First-principles data

- TlSbO4 (Cmmm): r²SCAN electrons per atom (filled shells, Sb 5p) 1.1, band centre from the valence band top (filled shells, Sb 5p) -4.42 eV, electrons per atom (filled shells, O 2p) 5.0, band centre from the valence band top (filled shells, O 2p) -2.33 eV
- BaSrZn (P4/nmm): r2SCAN+rVV10 electrons per atom (filled shells, Ba 5p) 6.0, band centre from the Fermi level (filled shells, Ba 5p) -14.26 eV, electrons per atom (filled shells, Zn 3d) 10, band centre from the Fermi level (filled shells, Zn 3d) -7.09 eV
- MgPdZn6 (C2/m): r²SCAN electrons per atom (filled shells, Pd 4d) 9.6, band centre from the Fermi level (filled shells, Pd 4d) -3.49 eV, electrons per atom (filled shells, Zn 3d) 10, band centre from the Fermi level (filled shells, Zn 3d) -7.82 eV
- ScCu9Sn2 (R-3m): r²SCAN electrons per atom (filled shells, Sn 5p) 3.0, band centre from the Fermi level (filled shells, Sn 5p) -3.95 eV
- SrAuZn2Sn (Imm2): r²SCAN electrons per atom (filled shells, Au 5d) 9.7, band centre from the Fermi level (filled shells, Au 5d) -4.87 eV, electrons per atom (filled shells, Zn 3d) 10, band centre from the Fermi level (filled shells, Zn 3d) -7.47 eV, electrons per atom (filled shells, Sn 5s) 1.7, band centre from the Fermi level (filled shells, Sn 5s) -7.47 eV
- Ba3AgSbO6 (R-3c): r²SCAN electrons per atom (filled shells, Ag 4d) 9.9, band centre from the valence band top (filled shells, Ag 4d) -2.15 eV, electrons per atom (filled shells, Ba 5p) 5.9, band centre from the valence band top (filled shells, Ba 5p) -11.20 eV, electrons per atom (filled shells, Sb 5s) 0.7, band centre from the valence band top (filled shells, Sb 5s) -7.49 eV
- La5Ag4Ga (P4/mmm): r²SCAN electrons per atom (filled shells, La 5d) 2.2, band centre from the Fermi level (filled shells, La 5d) -1.77 eV, electrons per atom (filled shells, La 4f) 0.1, band centre from the Fermi level (filled shells, La 4f) -1.39 eV, electrons per atom (filled shells, Ag 4d) 9.7, band centre from the Fermi level (filled shells, Ag 4d) -5.07 eV
- TlCrCl3 (Pnma): r2SCAN+U+rVV10 electrons per atom (filled shells, Tl 6s) 1.9, band centre from the valence band top (filled shells, Tl 6s) -4.52 eV, electrons per atom (filled shells, Tl 6p) 0.8, electrons per atom (filled shells, Cr 3d) 4.6, band centre from the valence band top (filled shells, Cr 3d) -2.13 eV, electrons per atom (filled shells, Cl 3p) 5.5
- La2NF (R-3m): r²SCAN electrons per atom (filled shells, F 2p) 5.5, band centre from the Fermi level (filled shells, F 2p) -8.32 eV
- Hf3Pd2CuAl3 (P-62m): r²SCAN electrons per atom (filled shells, Al 3p) 2.5, band centre from the Fermi level (filled shells, Al 3p) -3.33 eV
- C13H14AgBF4N2S2 (P-1): r2SCAN+rVV10 electrons per atom (filled shells, Ag 4d) 9.8, band centre from the valence band top (filled shells, Ag 4d) -2.27 eV, electrons per atom (filled shells, B 2p) 0.8, band centre from the valence band top (filled shells, B 2p) -6.63 eV, electrons per atom (filled shells, C 2p) 2.8, band centre from the valence band top (filled shells, C 2p) -5.25 eV
- KHC5O4S2 (P21/c): r2SCAN+rVV10 electrons per atom (filled shells, K 3p) 6.0, band centre from the valence band top (filled shells, K 3p) -13.17 eV, electrons per atom (filled shells, H 1s) 0.4, band centre from the valence band top (filled shells, H 1s) -10.58 eV, electrons per atom (filled shells, C 2p) 2.1, band centre from the valence band top (filled shells, C 2p) -6.65 eV